Computed values

We ran r2SCAN on Ti4FeCu3 [P4/mmm] (remark: doubtful) and found that its E_f is -0.12 eV per atom.
We ran HSE06 on V2CrMo [P4/mmm] (remark: without LO-TO splitting) and found that its highest phonon wavenumber at q = 0 (without LO–TO splitting) is 338 cm⁻¹.
We ran r2SCAN on Ta2Co3NiSi4 [C222] (constrained to the Hf2Co3NiSi4 lattice) and found that its calculated E_g is 0.00 eV.
When Sr2Bi2O7 [C2/m] (constrained to the Ba2Bi2O7 lattice) is calculated with HSE06, the absorption edge at α = 10 μm⁻¹ is 2.806 eV, the reflectivity at 589 nm is 12.73 %, the index of refraction n for 589 nm light is 2.110, the k (589 nm) is 0.000, the index of refraction n for 193 nm light is 1.823 and the k (193 nm) is 0.629.
When In2Ti2O7 [C2/m] (-2% biaxial strain parallel to (001)) is calculated with HSE06, the largest Ti–ligand distance in the first coordination shell is 1.883 Å and the lattice strain Δd/d_0 of the (001) planes is 2.208 %.
When Zr3In2Ga [P4/mmm] (uniaxial strain ∥ [100]: -2.25%) is calculated with GAM, the density of states N(E) averaged over approximately E_F ± 0.2 eV is 0.837 states/eV per atom, the ΔE vs. the undeformed cell is 5.735 meV atom⁻¹ and the uniaxial tensile stress (negative in compression) is -3.427 GPa.
When HgCrF6 [R-3] is calculated with optPBE-vdW, the density of states N(E) averaged over approximately E_F ± 0.2 eV is 0.808 states/eV per atom, the spin polarisation of the electronic states near the Fermi level is 100 % and the highest spin magnetic moment among all atomic sites is 1.914 μB.
When Ti2NbMoS8 [Pmm2] (uniaxial strain ∥ [100]: -2%) is calculated with optB88-vdW, the density of states N(E) averaged over approximately E_F ± 0.4 eV is 0.476 states/eV per atom.